Calculated properties

With HSE06 hybrid DFT, we obtain for F at an interstitial site adjacent to the Si vacancy in 4H-SiC (P63mc, #186) (4H polytype, charge -1, spin 1, on the hexagonal site of Si, about Cs symmetry, nucleus: C with 4 Si at 1.87 to 1.90 Å, 2.93 Å from the atom with the most spin) a ¹³C hyperfine tensor eigenvalue with the smallest absolute value of 5.38 MHz, a principal ¹³C hyperfine coupling constant of intermediate magnitude of 5.46 MHz, an A(¹³C) principal value (largest in magnitude) of 9.14 MHz and a part of the ¹³C hyperfine constant a_iso due to core-electron spin polarization of -1.07 MHz.
Calculations on interstitial C next to interstitial C in C (Fd-3m) (charge +1, spin 1/2, about C2h symmetry, nucleus: C with 4 C at 1.55 to 1.65 Å, 2.4 Å from the atom with the most spin, mean of 2 alike) with HSE06 hybrid DFT yield a ¹³C hyperfine tensor eigenvalue with the smallest absolute value of 38.3 MHz, a principal ¹³C hyperfine coupling constant of intermediate magnitude of 39.1 MHz, an A(¹³C) principal value (largest in magnitude) of 42.9 MHz and a part of the ¹³C hyperfine constant a_iso due to core-electron spin polarization of 0.46 MHz.
With HSE06 hybrid DFT, we obtain for the Al vacancy adjacent to C substituting for Al in alpha-Al2O3 (charge +1, spin 3/2, about C1 symmetry, nucleus: C with 3 O at 1.28 to 1.29 Å, part of the defect, 6.51 Å from the atom with the most spin) (remark: a state with opposed spins is lower; the ground state is unsure) a ¹³C hyperfine tensor eigenvalue with the smallest absolute value of -0.11 MHz, a principal ¹³C hyperfine coupling constant of intermediate magnitude of -0.44 MHz, an A(¹³C) principal value (largest in magnitude) of 0.58 MHz and a part of the ¹³C hyperfine constant a_iso due to core-electron spin polarization of 0.00 MHz.
Calculations on interstitial C next to interstitial C in diamond cubic Si (Fd-3m) (charge -1, spin 1/2, about Cs symmetry, nucleus: C with 3 Si at 1.79 to 1.86 Å, part of the defect and with the most spin) with HSE06 hybrid DFT yield a ¹³C hyperfine tensor eigenvalue with the smallest absolute value of 1.90 MHz, a principal ¹³C hyperfine coupling constant of intermediate magnitude of 3.16 MHz, an A(¹³C) principal value (largest in magnitude) of 155 MHz and a part of the ¹³C hyperfine constant a_iso due to core-electron spin polarization of -59.8 MHz.
With HSE06 hybrid DFT, we obtain for C on O's site in HfZrO4 (Pc) (polar orthorhombic phase, Hf and Zr in alternate (001) planes, charge +1, spin 1/2, on the O site with 2 Hf and 2 Zr at a mean 2.19 Å, about C1 symmetry, nucleus: C with 1 O at 1.43 Å, 2 Zr at 2.23 to 2.26 Å and 2 Hf at 2.36 to 2.53 Å, part of the defect and with the most spin) (remark: this charge is never the stable one) a ¹³C hyperfine tensor eigenvalue with the smallest absolute value of -5.32 MHz, a principal ¹³C hyperfine coupling constant of intermediate magnitude of -10.6 MHz, an A(¹³C) principal value (largest in magnitude) of 179 MHz and a part of the ¹³C hyperfine constant a_iso due to core-electron spin polarization of -72.1 MHz.